[HSE06 + spin-orbit coupling] AlAs/GaAs0.8125Sb0.1875 on In0.625Ga0.375P(001): electron barrier from the first layer into the second = -0.162 eV, hole barrier from the first layer into the second = -0.805 eV, theoretical first layer's gap = 1.916 eV, theoretical second layer's gap = 0.950 eV
[HSE06 + spin-orbit coupling] GaAs1−xSbx (x = 0.8125)–GaAs1−xSbx (x = 0.4375) heterointerface, coherently strained to (001)-oriented InP: electron barrier from the first layer into the second = -0.253 eV, hole barrier from the first layer into the second = 0.313 eV, theoretical first layer's gap = 0.630 eV, theoretical second layer's gap = 0.690 eV
[HSE06 + spin-orbit coupling] HgxCd1−xS (x = 0.6875)–cadmium sulfide heterointerface, coherently strained to (001)-oriented Hg0.6875Mg0.3125S: electron barrier from the first layer into the second = 0.815 eV, hole barrier from the first layer into the second = 0.490 eV, theoretical first layer's gap = 0.799 eV, theoretical second layer's gap = 2.103 eV
[HSE06 + spin-orbit coupling] In0.4375Ga0.5625As0.5P0.5/In0.25Ga0.75As0.375P0.625 on GaAs(001): electron barrier from the first layer into the second = 0.184 eV, hole barrier from the first layer into the second = 0.098 eV, theoretical first layer's gap = 1.352 eV, theoretical second layer's gap = 1.634 eV
[HSE06 + spin-orbit coupling] AlxGa1−xN (x = 0.5625)–AlxGa1−xN (x = 0.125) heterointerface, coherently strained to (0001)-oriented GaN: electron barrier from the first layer into the second = -0.518 eV, theoretical first layer's gap = 4.217 eV, theoretical second layer's gap = 3.466 eV
[HSE06 + spin-orbit coupling] ZnSe1−xTex (x = 0.0625)–germanium heterointerface, coherently strained to (110)-oriented Ge (remark: this method failed a lab check: barrier for electrons): electron barrier from the first layer into the second = -0.075 eV
[HSE06 + spin-orbit coupling] ZnSe1−xTex (x = 0.0625)–magnesium sulfide heterointerface, coherently strained to (001)-oriented GaAs: electron barrier from the first layer into the second = 0.544 eV, hole barrier from the first layer into the second = 1.811 eV, theoretical first layer's gap = 2.180 eV, theoretical second layer's gap = 4.534 eV
[HSE06 + spin-orbit coupling] indium phosphide–InxGa1−xAs (x = 0.5) heterointerface, coherently strained to (001)-oriented InP: electron barrier from the first layer into the second = -0.294 eV, hole barrier from the first layer into the second = -0.438 eV, theoretical first layer's gap = 1.384 eV, theoretical second layer's gap = 0.652 eV
[HSE06 + spin-orbit coupling] In0.5625Al0.4375As0.125P0.875–InxAl1−xP (x = 0.375) heterointerface, coherently strained to (001)-oriented GaAs0.8125P0.1875: electron barrier from the first layer into the second = -0.122 eV, hole barrier from the first layer into the second = 0.255 eV, theoretical first layer's gap = 2.059 eV, theoretical second layer's gap = 2.192 eV
[HSE06 + spin-orbit coupling] ZnxCd1−xTe (x = 0.0625)–CdS1−xTex (x = 0.8125) heterointerface, coherently strained to (001)-oriented CdSe0.3125Te0.6875: electron barrier from the first layer into the second = -0.242 eV, hole barrier from the first layer into the second = 0.155 eV, theoretical first layer's gap = 1.273 eV, theoretical second layer's gap = 1.186 eV
[a dielectric-dependent hybrid + spin-orbit coupling] β-Al0.75In0.5Ga0.75O3–β-(InxGa1−x)2O3 (x = 0.125) heterointerface, coherently strained to (−201)-oriented β-In0.25Ga1.75O3: electron barrier from the first layer into the second = -0.314 eV, theoretical first layer's gap = 4.957 eV, theoretical second layer's gap = 4.757 eV
[HSE06 + spin-orbit coupling] In0.0625Al0.375Ga0.5625As–gallium arsenide heterointerface, coherently strained to (001)-oriented GaAs: electron barrier from the first layer into the second = -0.258 eV, hole barrier from the first layer into the second = -0.177 eV, theoretical first layer's gap = 1.739 eV, theoretical second layer's gap = 1.304 eV